Computed values

Formula & Symmetry & Theory & Remark & Volume per atom [A^3/atom] \\
\hline
Mn2Ti3O8 & C2/m, #12 & r²SCAN & not the ground state & 11.2 \\